Simulation summary

Q: What does RPBE give for Cu₃MgO₄ (P3m1) (remark: doubtful)?
A: The net magnetic moment μ is 0.08 μ_B/atom.

Q: What does PBEsol give for MgPbSe₂ (P3m1)?
A: The computed minimum direct band gap is 1.516 eV.

Task: estimate the LDA result for MoS₂Se₂Ti (P3m1).
Answer: V/N 18.7 Å^3/atom

Task: estimate the PBE+D3(BJ) result for MoReS₄ (P6̄m2) (pressurized to 1.5 GPa).
Answer: N(E) within ~0.2 eV of EF 0.524 states/eV per atom